Relaxed structures from a DFT study of Ge on Ta's site at the ⟨100⟩ edge dislocation in Ta (Im-3m)

They can include metastable forms and reference structures, such as a clean host or a free molecule. Learned potentials proposed many of the starting structures, and made any amorphous part.

The defect in the dipole's cell (GeTa407), relaxed in PBEsol with the first 198 atoms held:
408
Lattice="28.0768 0 0 0.112 27.8346 2.3206 0 0 9.2825" pbc="T T T"
Ta 1.74 1.215 2.318
Ta 12.309 1.242 2.318
Ta 5.327 1.472 2.318
Ta 8.729 1.502 2.318
Ta 17.715 3.101 2.318
Ta 21.093 3.052 2.319
Ta 24.468 3.122 2.318
Ta 14.313 3.249 2.318
Ta 27.883 3.274 2.318
Ta 3.347 3.497 2.319
Ta 10.697 3.538 2.317
Ta 7.019 3.828 2.317
Ta 16.106 5.436 2.319
Ta 19.435 5.353 2.319
Ta 22.764 5.365 2.319
Ta 26.097 5.458 2.318
Ta 1.37 5.593 2.318
Ta 12.763 5.572 2.317
Ta 4.778 5.749 2.321
Ta 9.258 5.774 2.313
Ta 17.836 7.697 2.318
Ta 21.106 7.659 2.319
Ta 24.381 7.711 2.319
Ta 14.589 7.81 2.318
Ta 27.636 7.831 2.318
Ta 2.739 8.019 2.319
Ta 11.427 8.005 2.315
Ta 5.71 8.284 2.317
Ta 8.484 8.375 2.315
Ta 0.963 10.323 2.319
Ta 13.211 10.316 2.317
Ta 4.005 10.595 2.318
Ta 10.188 10.617 2.316
Ta 7.082 10.804 2.316
Ta 5.515 13.109 2.318
Ta 8.672 13.114 2.316
Ta 3.933 15.4 2.317
Ta 10.266 15.406 2.318
Ta 7.101 15.495 2.317
Ta 5.497 17.825 2.317
Ta 8.721 17.83 2.318
Ta 7.118 20.176 2.318
Ta 5.461 22.47 2.318
Ta 8.789 22.482 2.318
Ta 3.756 24.713 2.319
Ta 10.51 24.734 2.319
Ta 7.131 24.783 2.318
Ta 1.984 26.882 2.318
Ta 12.273 26.921 2.318
Ta 5.442 27.041 2.318
Ta 8.841 27.06 2.318
Ta 14.161 1.058 4.639
Ta 28.016 1.079 4.639
Ta 3.553 1.359 4.638
Ta 10.469 1.425 4.638
Ta 7.043 1.525 4.638
Ta 19.401 3.06 4.639
Ta 22.783 3.075 4.639
Ta 16.023 3.164 4.639
Ta 26.164 3.188 4.639
Ta 1.551 3.376 4.639
Ta 12.562 3.352 4.638
Ta 5.207 3.688 4.639
Ta 8.789 3.801 4.638
Ta 21.1 5.344 4.639
Ta 17.769 5.387 4.64
Ta 24.431 5.407 4.639
Ta 14.436 5.5 4.639
Ta 27.765 5.52 4.638
Ta 11.097 5.629 4.637
Ta 3.053 5.663 4.64
Ta 6.778 5.936 4.645
Ta 16.206 7.748 4.639
Ta 19.47 7.666 4.639
Ta 22.744 7.674 4.64
Ta 26.014 7.767 4.639
Ta 1.161 7.909 4.639
Ta 12.992 7.902 4.637
Ta 4.266 8.111 4.638
Ta 9.918 8.076 4.635
Ta 7.119 8.6 4.637
Ta 2.487 10.444 4.639
Ta 11.692 10.442 4.636
Ta 5.509 10.768 4.638
Ta 8.679 10.779 4.637
Ta 3.943 13.016 4.638
Ta 10.246 13.026 4.637
Ta 7.096 13.143 4.637
Ta 5.514 15.464 4.637
Ta 8.687 15.472 4.638
Ta 7.109 17.841 4.638
Ta 5.48 20.161 4.638
Ta 8.754 20.169 4.639
Ta 7.124 22.491 4.639
Ta 5.441 24.76 4.639
Ta 8.823 24.775 4.639
Ta 3.726 26.98 4.638
Ta 10.546 27.007 4.639
Ta 7.143 27.07 4.639
Ta 1.74 1.215 6.959
Ta 12.309 1.242 6.959
Ta 5.327 1.472 6.959
Ta 8.729 1.501 6.959
Ta 17.715 3.101 6.96
Ta 21.093 3.052 6.96
Ta 24.468 3.122 6.959
Ta 14.313 3.249 6.96
Ta 27.883 3.274 6.959
Ta 3.347 3.497 6.96
Ta 10.697 3.538 6.958
Ta 7.019 3.828 6.959
Ta 16.106 5.436 6.96
Ta 19.435 5.353 6.96
Ta 22.764 5.365 6.96
Ta 26.097 5.458 6.959
Ta 1.37 5.593 6.959
Ta 12.763 5.572 6.958
Ta 4.778 5.749 6.962
Ta 9.258 5.774 6.954
Ta 17.836 7.697 6.96
Ta 21.106 7.659 6.961
Ta 24.381 7.711 6.96
Ta 14.589 7.81 6.959
Ta 27.636 7.831 6.959
Ta 2.739 8.019 6.96
Ta 11.427 8.005 6.956
Ta 5.71 8.284 6.958
Ta 8.484 8.375 6.956
Ta 0.963 10.323 6.96
Ta 13.211 10.316 6.958
Ta 4.005 10.595 6.959
Ta 10.188 10.617 6.957
Ta 7.082 10.804 6.958
Ta 5.515 13.109 6.959
Ta 8.672 13.114 6.957
Ta 3.933 15.4 6.958
Ta 10.266 15.406 6.959
Ta 7.101 15.495 6.958
Ta 5.497 17.825 6.958
Ta 8.721 17.83 6.959
Ta 7.118 20.176 6.959
Ta 5.461 22.47 6.96
Ta 8.789 22.482 6.959
Ta 3.756 24.713 6.96
Ta 10.51 24.734 6.96
Ta 7.131 24.783 6.959
Ta 1.984 26.882 6.959
Ta 12.273 26.921 6.959
Ta 5.442 27.041 6.959
Ta 8.841 27.06 6.96
Ta 14.162 1.058 9.28
Ta 28.016 1.079 9.28
Ta 3.553 1.359 9.279
Ta 10.469 1.425 9.279
Ta 7.043 1.525 9.279
Ta 19.401 3.06 9.28
Ta 22.783 3.075 9.28
Ta 16.023 3.164 9.28
Ta 26.164 3.188 9.28
Ta 1.551 3.376 9.28
Ta 12.562 3.352 9.279
Ta 5.206 3.688 9.28
Ta 8.789 3.801 9.279
Ta 21.1 5.343 9.28
Ta 17.769 5.387 9.281
Ta 24.431 5.407 9.279
Ta 14.436 5.5 9.28
Ta 27.765 5.52 9.279
Ta 11.097 5.629 9.277
Ta 3.053 5.663 9.281
Ta 6.778 5.936 9.285
Ta 16.206 7.748 9.28
Ta 19.47 7.666 9.28
Ta 22.744 7.674 9.281
Ta 26.014 7.767 9.28
Ta 1.161 7.909 9.28
Ta 12.992 7.902 9.277
Ta 4.266 8.111 9.279
Ta 9.918 8.076 9.276
Ta 7.119 8.6 9.277
Ta 2.487 10.444 9.28
Ta 11.692 10.442 9.277
Ta 5.509 10.768 9.279
Ta 8.679 10.779 9.277
Ta 3.943 13.016 9.279
Ta 10.246 13.026 9.278
Ta 7.096 13.143 9.278
Ta 5.514 15.464 9.278
Ta 8.687 15.472 9.279
Ta 7.109 17.841 9.278
Ta 5.48 20.161 9.279
Ta 8.754 20.169 9.28
Ta 7.125 22.491 9.279
Ta 5.441 24.76 9.28
Ta 8.823 24.775 9.28
Ta 3.726 26.98 9.279
Ta 10.546 27.007 9.279
Ta 7.143 27.07 9.279
Ta 19.383 0.78 2.319
Ta 22.786 0.795 2.319
Ta 15.947 0.916 2.319
Ta 26.239 0.95 2.319
Ta 19.504 10.004 2.319
Ta 22.728 10.009 2.32
Ta 16.315 10.116 2.317
Ta 25.923 10.127 2.32
Ta 21.124 12.342 2.321
Ta 17.961 12.427 2.322
Ta 24.291 12.436 2.323
Ta 14.851 12.637 2.32
Ta 27.405 12.644 2.321
Ta 2.404 12.885 2.319
Ta 11.786 12.892 2.318
Ta 19.553 14.73 2.313
Ta 22.708 14.738 2.314
Ta 16.443 14.94 2.32
Ta 25.817 14.952 2.322
Ta 0.815 15.2 2.321
Ta 13.376 15.202 2.319
Ta 21.142 17.044 2.308
Ta 18.053 17.218 2.316
Ta 24.2 17.248 2.316
Ta 15.027 17.52 2.316
Ta 27.243 17.519 2.317
Ta 2.296 17.71 2.318
Ta 11.912 17.721 2.319
Ta 19.764 19.468 2.265
Ta 22.468 19.569 2.292
Ta 16.828 19.826 2.305
Ta 25.448 19.821 2.305
Ta 0.576 20.006 2.317
Ta 13.65 20.025 2.317
Ta 3.84 20.124 2.319
Ta 10.392 20.138 2.319
Ta 23.4 22.076 2.289
Ta 26.839 22.235 2.315
Ta 15.482 22.256 2.309
Ta 2.122 22.375 2.32
Ta 12.126 22.397 2.316
Ta 21.197 24.019 2.304
Ta 17.539 24.288 2.314
Ta 24.859 24.325 2.303
Ta 0.334 24.557 2.319
Ta 13.924 24.581 2.315
Ta 19.492 26.34 2.322
Ta 22.896 26.36 2.314
Ta 15.918 26.589 2.318
Ta 26.479 26.613 2.314
Ta 19.01 22.042 2.385
Ta 17.675 0.831 4.64
Ta 21.084 0.768 4.641
Ta 24.499 0.854 4.643
Ta 17.904 10.049 4.639
Ta 21.115 9.996 4.641
Ta 24.33 10.06 4.641
Ta 14.75 10.208 4.638
Ta 27.495 10.219 4.64
Ta 19.537 12.366 4.64
Ta 22.712 12.374 4.641
Ta 16.398 12.522 4.639
Ta 25.855 12.531 4.64
Ta 0.866 12.766 4.639
Ta 13.317 12.762 4.638
Ta 21.13 14.699 4.64
Ta 17.993 14.816 4.64
Ta 24.267 14.83 4.639
Ta 14.917 15.078 4.639
Ta 27.349 15.079 4.64
Ta 2.365 15.313 4.638
Ta 11.831 15.318 4.639
Ta 19.562 17.082 4.64
Ta 22.695 17.099 4.64
Ta 16.547 17.387 4.641
Ta 25.717 17.392 4.639
Ta 0.714 17.623 4.639
Ta 13.487 17.63 4.639
Ta 3.889 17.782 4.637
Ta 10.327 17.792 4.639
Ta 21.078 19.304 4.641
Ta 18.294 19.739 4.642
Ta 23.948 19.728 4.639
Ta 15.246 19.929 4.642
Ta 27.039 19.927 4.638
Ta 2.196 20.068 4.639
Ta 12.031 20.086 4.639
Ta 21.486 21.939 4.632
Ta 17.128 22.203 4.641
Ta 25.147 22.174 4.638
Ta 0.445 22.311 4.639
Ta 13.799 22.331 4.639
Ta 3.788 22.426 4.639
Ta 10.461 22.447 4.638
Ta 19.435 24.066 4.639
Ta 23.033 24.16 4.64
Ta 15.674 24.478 4.639
Ta 26.65 24.45 4.639
Ta 2.054 24.644 4.639
Ta 12.207 24.667 4.638
Ta 21.187 26.324 4.64
Ta 17.746 26.419 4.639
Ta 24.674 26.476 4.639
Ta 0.2 26.75 4.639
Ta 14.066 26.771 4.638
Ta 19.012 22.042 6.901
Ta 19.382 0.779 6.96
Ta 22.787 0.793 6.96
Ta 15.945 0.915 6.96
Ta 26.237 0.949 6.96
Ta 19.503 10.005 6.961
Ta 22.728 10.009 6.962
Ta 16.315 10.116 6.958
Ta 25.922 10.127 6.96
Ta 21.125 12.342 6.959
Ta 17.96 12.427 6.957
Ta 24.29 12.436 6.958
Ta 14.851 12.638 6.957
Ta 27.404 12.644 6.957
Ta 2.404 12.884 6.958
Ta 11.786 12.892 6.957
Ta 19.554 14.73 6.968
Ta 22.709 14.738 6.966
Ta 16.442 14.94 6.96
Ta 25.817 14.953 6.958
Ta 0.816 15.2 6.958
Ta 13.377 15.202 6.958
Ta 21.142 17.043 6.972
Ta 18.053 17.217 6.965
Ta 24.2 17.249 6.963
Ta 15.027 17.52 6.964
Ta 27.243 17.519 6.962
Ta 2.296 17.71 6.958
Ta 11.913 17.72 6.961
Ta 19.763 19.468 7.022
Ta 22.466 19.569 6.987
Ta 16.829 19.825 6.98
Ta 25.448 19.822 6.971
Ta 0.576 20.005 6.961
Ta 13.65 20.025 6.964
Ta 3.84 20.123 6.958
Ta 10.392 20.139 6.959
Ta 23.398 22.076 6.984
Ta 26.839 22.235 6.963
Ta 15.482 22.255 6.971
Ta 2.122 22.375 6.96
Ta 12.126 22.398 6.96
Ta 21.196 24.019 6.974
Ta 17.54 24.288 6.965
Ta 24.858 24.325 6.974
Ta 0.334 24.557 6.96
Ta 13.924 24.581 6.962
Ta 19.492 26.34 6.957
Ta 22.896 26.36 6.966
Ta 15.918 26.589 6.961
Ta 26.478 26.613 6.964
Ta 17.675 0.831 9.28
Ta 21.084 0.768 9.279
Ta 24.499 0.854 9.278
Ta 17.901 10.043 9.28
Ta 21.116 9.994 9.282
Ta 24.333 10.054 9.282
Ta 14.748 10.207 9.28
Ta 27.496 10.217 9.281
Ta 19.538 12.36 9.281
Ta 22.712 12.366 9.282
Ta 16.392 12.515 9.28
Ta 25.862 12.524 9.281
Ta 0.869 12.764 9.28
Ta 13.313 12.759 9.279
Ta 21.132 14.678 9.281
Ta 17.967 14.784 9.281
Ta 24.296 14.792 9.281
Ta 14.908 15.078 9.281
Ta 27.356 15.083 9.28
Ta 2.363 15.313 9.28
Ta 11.831 15.319 9.279
Ta 19.549 17.038 9.281
Ta 22.727 17.044 9.281
Ta 16.546 17.385 9.282
Ta 25.716 17.398 9.28
Ta 0.72 17.625 9.279
Ta 13.481 17.631 9.281
Ta 3.891 17.78 9.278
Ta 10.323 17.791 9.28
Ge 21.143 19.152 9.283
Ta 18.374 19.697 9.284
Ta 23.89 19.701 9.28
Ta 15.246 19.936 9.282
Ta 27.054 19.926 9.28
Ta 2.207 20.069 9.28
Ta 12.024 20.089 9.28
Ta 21.198 21.8 9.274
Ta 25.162 22.147 9.279
Ta 17.197 22.166 9.282
Ta 0.454 22.312 9.281
Ta 13.803 22.334 9.28
Ta 3.791 22.427 9.28
Ta 10.458 22.449 9.279
Ta 19.426 24.046 9.281
Ta 22.947 24.087 9.28
Ta 15.698 24.458 9.28
Ta 26.672 24.452 9.281
Ta 2.059 24.646 9.281
Ta 12.206 24.67 9.28
Ta 21.183 26.306 9.281
Ta 17.749 26.418 9.281
Ta 24.656 26.45 9.281
Ta 0.208 26.754 9.28
Ta 14.069 26.768 9.28

The defect in the dipole's cell (GeTa407), relaxed in PBEsol with the first 198 atoms held:
408
Lattice="28.0768 0 0 0.112 27.8346 2.3206 0 0 9.2825" pbc="T T T"
Ta 26.24 0.953 2.319
Ta 1.74 1.215 2.318
Ta 12.309 1.242 2.318
Ta 5.327 1.472 2.318
Ta 8.729 1.502 2.318
Ta 17.715 3.101 2.318
Ta 21.093 3.052 2.319
Ta 24.468 3.122 2.318
Ta 14.313 3.249 2.318
Ta 27.883 3.274 2.318
Ta 3.347 3.497 2.319
Ta 10.697 3.538 2.317
Ta 7.019 3.828 2.317
Ta 16.106 5.436 2.319
Ta 19.435 5.353 2.319
Ta 22.764 5.365 2.319
Ta 26.097 5.458 2.318
Ta 1.37 5.593 2.318
Ta 12.763 5.572 2.317
Ta 4.778 5.749 2.321
Ta 9.258 5.774 2.313
Ta 17.836 7.697 2.318
Ta 21.106 7.659 2.319
Ta 24.381 7.711 2.319
Ta 14.589 7.81 2.318
Ta 27.636 7.831 2.318
Ta 2.739 8.019 2.319
Ta 11.427 8.005 2.315
Ta 5.71 8.284 2.317
Ta 8.484 8.375 2.315
Ta 0.963 10.323 2.319
Ta 4.005 10.595 2.318
Ta 10.188 10.617 2.316
Ta 7.082 10.804 2.316
Ta 2.404 12.882 2.318
Ta 5.515 13.109 2.318
Ta 8.672 13.114 2.316
Ta 3.933 15.4 2.317
Ta 7.101 15.495 2.317
Ta 5.497 17.825 2.317
Ta 3.844 20.124 2.318
Ta 7.118 20.176 2.318
Ta 5.461 22.47 2.318
Ta 3.756 24.713 2.319
Ta 7.131 24.783 2.318
Ta 1.984 26.882 2.318
Ta 5.442 27.041 2.318
Ta 8.841 27.06 2.318
Ta 28.016 1.079 4.639
Ta 3.553 1.359 4.638
Ta 10.469 1.425 4.638
Ta 7.043 1.525 4.638
Ta 19.401 3.06 4.639
Ta 22.783 3.075 4.639
Ta 16.023 3.164 4.639
Ta 26.164 3.188 4.639
Ta 1.551 3.376 4.639
Ta 12.562 3.352 4.638
Ta 5.207 3.688 4.639
Ta 8.789 3.801 4.638
Ta 21.1 5.344 4.639
Ta 17.769 5.387 4.64
Ta 24.431 5.407 4.639
Ta 14.436 5.5 4.639
Ta 27.765 5.52 4.638
Ta 11.097 5.629 4.637
Ta 3.053 5.663 4.64
Ta 6.778 5.936 4.645
Ta 16.206 7.748 4.639
Ta 19.47 7.666 4.639
Ta 22.744 7.674 4.64
Ta 26.014 7.767 4.639
Ta 1.161 7.909 4.639
Ta 12.992 7.902 4.637
Ta 4.266 8.111 4.638
Ta 9.918 8.076 4.635
Ta 7.119 8.6 4.637
Ta 27.495 10.216 4.64
Ta 2.487 10.444 4.639
Ta 11.692 10.442 4.636
Ta 5.509 10.768 4.638
Ta 8.679 10.779 4.637
Ta 3.943 13.016 4.638
Ta 7.096 13.143 4.637
Ta 2.367 15.309 4.639
Ta 5.514 15.464 4.637
Ta 8.687 15.472 4.638
Ta 3.894 17.779 4.637
Ta 7.109 17.841 4.638
Ta 5.48 20.161 4.638
Ta 3.793 22.427 4.64
Ta 7.124 22.491 4.639
Ta 2.06 24.647 4.64
Ta 5.441 24.76 4.639
Ta 8.823 24.775 4.639
Ta 0.208 26.756 4.639
Ta 3.726 26.98 4.638
Ta 10.546 27.007 4.639
Ta 7.143 27.07 4.639
Ta 26.24 0.953 6.96
Ta 1.74 1.215 6.959
Ta 12.309 1.242 6.959
Ta 5.327 1.472 6.959
Ta 8.729 1.501 6.959
Ta 17.715 3.101 6.96
Ta 21.093 3.052 6.96
Ta 24.468 3.122 6.959
Ta 14.313 3.249 6.96
Ta 27.883 3.274 6.959
Ta 3.347 3.497 6.96
Ta 10.697 3.538 6.958
Ta 7.019 3.828 6.959
Ta 16.106 5.436 6.96
Ta 19.435 5.353 6.96
Ta 22.764 5.365 6.96
Ta 26.097 5.458 6.959
Ta 1.37 5.593 6.959
Ta 12.763 5.572 6.958
Ta 4.778 5.749 6.962
Ta 9.258 5.774 6.954
Ta 17.836 7.697 6.96
Ta 21.106 7.659 6.961
Ta 24.381 7.711 6.96
Ta 14.589 7.81 6.959
Ta 27.636 7.831 6.959
Ta 2.739 8.019 6.96
Ta 11.427 8.005 6.956
Ta 5.71 8.284 6.958
Ta 8.484 8.375 6.956
Ta 0.963 10.323 6.96
Ta 4.005 10.595 6.959
Ta 10.188 10.617 6.957
Ta 7.082 10.804 6.958
Ta 2.404 12.882 6.959
Ta 5.515 13.109 6.959
Ta 8.672 13.114 6.957
Ta 3.933 15.4 6.958
Ta 7.101 15.495 6.958
Ta 5.497 17.825 6.958
Ta 3.844 20.124 6.959
Ta 7.118 20.176 6.959
Ta 5.461 22.47 6.96
Ta 3.756 24.713 6.96
Ta 7.131 24.783 6.959
Ta 1.984 26.882 6.959
Ta 5.442 27.041 6.959
Ta 8.841 27.06 6.96
Ta 28.016 1.079 9.28
Ta 3.553 1.359 9.279
Ta 10.469 1.425 9.279
Ta 7.043 1.525 9.279
Ta 19.401 3.06 9.28
Ta 22.783 3.075 9.28
Ta 16.023 3.164 9.28
Ta 26.164 3.188 9.28
Ta 1.551 3.376 9.28
Ta 12.562 3.352 9.279
Ta 5.206 3.688 9.28
Ta 8.789 3.801 9.279
Ta 21.1 5.343 9.28
Ta 17.769 5.387 9.281
Ta 24.431 5.407 9.279
Ta 14.436 5.5 9.28
Ta 27.765 5.52 9.279
Ta 11.097 5.629 9.277
Ta 3.053 5.663 9.281
Ta 6.778 5.936 9.285
Ta 16.206 7.748 9.28
Ta 19.47 7.666 9.28
Ta 22.744 7.674 9.281
Ta 26.014 7.767 9.28
Ta 1.161 7.909 9.28
Ta 12.992 7.902 9.277
Ta 4.266 8.111 9.279
Ta 9.918 8.076 9.276
Ta 7.119 8.6 9.277
Ta 27.495 10.216 9.28
Ta 2.487 10.444 9.28
Ta 11.692 10.442 9.277
Ta 5.509 10.768 9.279
Ta 8.679 10.779 9.277
Ta 3.943 13.016 9.279
Ta 7.096 13.143 9.278
Ta 2.367 15.309 9.279
Ta 5.514 15.464 9.278
Ta 8.687 15.472 9.279
Ta 3.894 17.779 9.278
Ta 7.109 17.841 9.278
Ta 5.48 20.161 9.279
Ta 3.793 22.427 9.28
Ta 7.125 22.491 9.279
Ta 2.06 24.647 9.28
Ta 5.441 24.76 9.28
Ta 8.823 24.775 9.28
Ta 0.208 26.756 9.28
Ta 3.726 26.98 9.279
Ta 10.546 27.007 9.279
Ta 7.143 27.07 9.279
Ta 19.38 0.776 2.317
Ta 22.782 0.798 2.317
Ta 15.951 0.909 2.315
Ta 19.507 10.004 2.319
Ta 22.731 10.012 2.319
Ta 16.315 10.108 2.317
Ta 25.923 10.13 2.32
Ta 13.208 10.311 2.317
Ta 21.127 12.342 2.32
Ta 17.959 12.41 2.319
Ta 24.294 12.444 2.32
Ta 14.841 12.619 2.318
Ta 27.402 12.649 2.319
Ta 11.781 12.891 2.317
Ta 19.547 14.693 2.319
Ta 22.719 14.724 2.319
Ta 16.403 14.881 2.319
Ta 25.807 14.972 2.319
Ta 0.813 15.2 2.319
Ta 13.364 15.2 2.319
Ta 10.264 15.41 2.317
Ta 21.132 17.005 2.32
Ta 17.971 17.117 2.319
Ta 24.174 17.276 2.318
Ta 15.008 17.514 2.319
Ta 27.24 17.518 2.318
Ta 2.298 17.707 2.317
Ta 11.907 17.723 2.319
Ta 8.721 17.832 2.318
Ge 19.581 19.19 2.32
Ta 22.358 19.594 2.318
Ta 16.837 19.793 2.321
Ta 25.459 19.829 2.318
Ta 0.584 19.999 2.319
Ta 13.636 20.021 2.32
Ta 10.39 20.143 2.318
Ta 19.377 21.84 2.322
Ta 23.4 22.079 2.318
Ta 15.472 22.238 2.32
Ta 26.85 22.238 2.319
Ta 2.127 22.373 2.319
Ta 12.127 22.398 2.318
Ta 8.791 22.485 2.317
Ta 21.227 24.008 2.319
Ta 17.676 24.166 2.319
Ta 24.873 24.328 2.318
Ta 0.344 24.559 2.319
Ta 13.919 24.58 2.318
Ta 10.515 24.734 2.318
Ta 19.497 26.316 2.319
Ta 22.897 26.366 2.319
Ta 15.966 26.536 2.319
Ta 26.491 26.622 2.319
Ta 12.277 26.92 2.317
Ta 17.676 0.827 4.639
Ta 21.08 0.77 4.64
Ta 24.498 0.86 4.64
Ta 14.167 1.05 4.639
Ta 17.905 10.041 4.638
Ta 21.119 9.995 4.641
Ta 24.332 10.061 4.641
Ta 14.748 10.203 4.639
Ta 19.541 12.36 4.643
Ta 22.712 12.38 4.644
Ta 16.396 12.507 4.643
Ta 25.855 12.538 4.641
Ta 0.864 12.765 4.639
Ta 13.309 12.754 4.641
Ta 10.242 13.027 4.637
Ta 21.13 14.71 4.634
Ta 17.978 14.797 4.637
Ta 24.265 14.841 4.639
Ta 14.898 15.06 4.645
Ta 27.343 15.085 4.64
Ta 11.823 15.317 4.64
Ta 19.538 17.063 4.638
Ta 22.67 17.116 4.637
Ta 16.526 17.368 4.645
Ta 25.699 17.405 4.63
Ta 0.715 17.62 4.637
Ta 13.473 17.628 4.638
Ta 10.322 17.794 4.639
Ta 21.002 19.337 4.575
Ta 18.297 19.731 4.633
Ta 23.898 19.728 4.609
Ta 15.253 19.924 4.628
Ta 27.044 19.924 4.633
Ta 2.208 20.064 4.639
Ta 12.027 20.093 4.638
Ta 8.756 20.172 4.639
Ta 17.198 22.182 4.593
Ta 25.167 22.161 4.631
Ta 0.46 22.307 4.637
Ta 13.81 22.33 4.636
Ta 10.461 22.452 4.638
Ta 19.455 24.025 4.624
Ta 23.057 24.182 4.632
Ta 15.71 24.454 4.62
Ta 26.676 24.456 4.635
Ta 12.216 24.668 4.639
Ta 17.764 26.396 4.63
Ta 24.686 26.489 4.636
Ta 14.085 26.762 4.632
Ta 21.178 26.316 4.65
Ta 21.527 21.938 4.82
Ta 19.38 0.776 6.961
Ta 22.782 0.798 6.963
Ta 15.951 0.909 6.964
Ta 19.508 10.007 6.96
Ta 22.729 10.017 6.961
Ta 16.318 10.115 6.958
Ta 25.921 10.131 6.961
Ta 13.208 10.313 6.958
Ta 21.127 12.35 6.961
Ta 17.961 12.424 6.96
Ta 24.29 12.448 6.961
Ta 14.85 12.63 6.959
Ta 27.399 12.65 6.96
Ta 11.781 12.891 6.958
Ta 19.554 14.729 6.961
Ta 22.696 14.754 6.96
Ta 16.44 14.932 6.96
Ta 25.803 14.964 6.961
Ta 0.81 15.201 6.96
Ta 13.368 15.192 6.959
Ta 10.262 15.41 6.959
Ta 21.125 17.074 6.96
Ta 18.033 17.218 6.96
Ta 24.185 17.262 6.96
Ta 15.006 17.502 6.96
Ta 27.232 17.516 6.96
Ta 2.294 17.709 6.958
Ta 11.911 17.721 6.96
Ta 8.723 17.834 6.959
Ta 19.734 19.486 6.961
Ta 22.496 19.591 6.96
Ta 16.771 19.82 6.962
Ta 25.466 19.82 6.959
Ta 0.576 19.995 6.96
Ta 13.649 20.025 6.962
Ta 10.401 20.144 6.96
Ta 18.943 22.059 6.965
Ta 23.525 22.096 6.96
Ta 26.859 22.233 6.96
Ta 15.486 22.261 6.961
Ta 2.123 22.371 6.96
Ta 12.138 22.399 6.959
Ta 8.796 22.484 6.959
Ta 21.212 24.043 6.961
Ta 17.527 24.285 6.961
Ta 24.917 24.361 6.96
Ta 0.344 24.558 6.96
Ta 13.945 24.573 6.959
Ta 10.521 24.733 6.959
Ta 19.478 26.344 6.96
Ta 22.914 26.376 6.96
Ta 15.927 26.58 6.96
Ta 26.498 26.628 6.96
Ta 12.289 26.914 6.958
Ta 21.528 21.937 9.097
Ta 17.672 0.823 9.281
Ta 21.08 0.766 9.281
Ta 24.498 0.857 9.281
Ta 14.176 1.043 9.28
Ta 17.904 10.042 9.28
Ta 21.119 9.994 9.281
Ta 24.332 10.061 9.282
Ta 14.748 10.202 9.279
Ta 19.541 12.36 9.278
Ta 22.711 12.38 9.279
Ta 16.395 12.507 9.276
Ta 25.855 12.538 9.279
Ta 0.864 12.765 9.28
Ta 13.309 12.754 9.276
Ta 10.243 13.027 9.278
Ta 21.13 14.709 9.286
Ta 17.978 14.797 9.283
Ta 24.265 14.842 9.28
Ta 14.898 15.06 9.274
Ta 27.345 15.085 9.28
Ta 11.824 15.317 9.278
Ta 19.538 17.062 9.283
Ta 22.669 17.116 9.281
Ta 16.526 17.367 9.277
Ta 25.699 17.406 9.289
Ta 0.716 17.62 9.281
Ta 13.473 17.628 9.282
Ta 10.322 17.794 9.28
Ta 21 19.337 9.344
Ta 18.295 19.731 9.292
Ta 23.899 19.728 9.309
Ta 15.254 19.923 9.295
Ta 27.044 19.924 9.286
Ta 2.208 20.063 9.28
Ta 12.026 20.093 9.283
Ta 8.756 20.172 9.278
Ta 17.196 22.182 9.331
Ta 25.167 22.162 9.289
Ta 0.459 22.308 9.284
Ta 13.81 22.329 9.285
Ta 10.462 22.452 9.279
Ta 19.455 24.026 9.297
Ta 23.056 24.182 9.288
Ta 15.709 24.455 9.3
Ta 26.677 24.456 9.285
Ta 12.216 24.668 9.279
Ta 21.178 26.317 9.27
Ta 17.763 26.397 9.291
Ta 24.687 26.489 9.284
Ta 14.085 26.762 9.286
